{"compound": "[Pd(CH3N5)(OH)(H2O)2]+ in aqueous media", "system": "square planar, singlet, ligand bound by 1 ring N, protonated at ring N; ligand, in any protonation state: 5-aminotetrazolate", "method": "B3LYP-D4/C-PCM with 12 explicit outer waters", "dav(Pd–N_ring) [Å]": 2.009, "mean Pd–O(hydroxo) distance [Å]": 1.992, "average Pd–Ow bond distance [Å]": 2.077, "count of donated hydrogen bonds to outer-sphere water": 6, "number of hydrogen bonds donated to the solute by outer-shell water molecules": 4}
{"compound": "aqueous [Pd(C3H4N2)(H2O)3]²⁺ ion", "system": "square planar, singlet, ligand bound by 1 ring N, protonated at ring N; ligand, in any protonation state: pyrazole", "method": "B3LYP-D4/C-PCM with 12 explicit outer waters", "dav(Pd–N_ring) [Å]": 1.998, "average Pd–Ow bond distance [Å]": 2.047, "count of donated hydrogen bonds to outer-sphere water": 6, "number of hydrogen bonds donated to the solute by outer-shell water molecules": 1}